Simulation summary

compound; system; functional; remark; total energy gain from adding 2 free H atoms, charge state +1 throughout [eV]
oxygen vacancy with 2 incorporated hydrogen atoms near the interface of amorphous Al2O3 on amorphous SiO2; 2.6 angstroms inside the Al2O3 (amorphous) from interface 1; DFT-r2SCAN; "one site in one model; the passivant doesn't stay bonded at the defect; not checked against measurements"; 4.09